With HSE06-D3(BJ)//r2SCAN+rVV10, we obtain for the etch step (*Si)2(*SiH)Si(NH2) + HF(g) + H2O(g) → (*Si)2SiF(NH2) + *SiH2 + H2O(g) (HF breaking the Si-Si dimer bond, with H2O as the proton's relay) on Si(100)-(2×1), with one NH2 and one H on each dimer, and every NH2 on the same side of the row (1.18 nm² cell) (remark: its k-points omit Γ, so the gap may be too wide) a lowest unoccupied level of the slab (after the step, with any gaseous product gone, relative to vacuum) of -2.78 eV.
With HSE06-D3(BJ)//r2SCAN+rVV10, we obtain for the reaction O-H* + AlMe3 → O-AlMe2* + CH4 (first ligand exchange) on amorphous SiO2 with 4.1 OH per nm² (1.45 nm² cell) (remark: one patch of a glass that a learned potential made) a lowest unoccupied level of the slab (after the step, with any gaseous product gone, relative to vacuum) of -1.72 eV.